First-principles data

Crystal, Space group, Case, Theory, Remark, Result
CuAu-I ordered InGaAs2, "P-4m2, No. 115", "Te_As-Te_As pair, ordered arrangement of the alloy atoms", DFT-r2SCAN, -, "ΔE relative to the closest pair (lowest found, q = +2, d = 5.87 Å) -0.05 eV; ΔE relative to the closest pair (lowest found, q = +2, d = 5.92 Å) -0.05 eV"
YScO3, "R-3, No. 148", "(10-11) slab, top layer O, then Sc, from the bulk band edges", DFT-HSE06, -, ionization energy 6.67 eV
SrCuScSe2S, "Cmcm, No. 63", F_S center, r2SCAN with HSE06 band edges, further charges may be stable, (+/-) defect level above the top of the valence band 1.56 eV; (+/-) defect level below the bottom of the conduction band 0.06 eV
BaPd2Sb2, "I4/mmm, No. 139", "(103) slab, top layer Pd, then Sb", r2SCAN+rVV10, -, workfunction 3.71 eV
baddeleyite (ZrO2), -, La_Zr-V_O pair, DFT-HSE06, the host may rearrange around La_Zr(+2), pairing energy for Fermi level at the host's own trapped hole's level (positive means attraction) 0.28 eV
BaSnF6, "R-3, No. 148", "(11-20) slab, top layer F, then F, F and BaSn, from the bulk band edges", DFT-r2SCAN, -, E_vac − E_CBM 3.59 eV
MgCdSi2As4, "I-4, No. 82", "Sm_Cd center, in the growth environment that most promotes this defect", r2SCAN with HSE06 band edges, -, midgap formation energy 2.03 eV
Ag2CdSnSeS3, "Cm, No. 8", H_i center, DFT-HSE06, -, (+/0) defect level above the top of the valence band 1.11 eV; (+/0) defect level below the bottom of the conduction band 0.02 eV
RhIn1−xMnx (x = 0.5), "Pm-3m, No. 221", disordered solid solution, DFT-r2SCAN, -, average magnitude of the local Rh spin moment (atomic spheres) 0.10 Bohr magnetons; average magnitude of the local Mn spin moment (atomic spheres) 4.03 Bohr magnetons
BaCaCo2F8, P-1, "(110) surface, ending in 2 F over F, from the bulk band edges", DFT-HSE06, -, ionization energy 7.21 eV
SrAl2O4, "C2, No. 5", "(100) slab, top layer Al2O2, then O, from the bulk band edges", DFT-r2SCAN, -, E_vac − E_CBM 2.41 eV
MgTeO4, "P2/c, No. 13", "N_O center, on the 4g position, fractional coordinates 0.28, 0.4, 0.07", DFT-HSE06, further charges may be stable, (0/-) defect level above the top of the valence band 2.26 eV; (0/-) defect level below the bottom of the conduction band 1.35 eV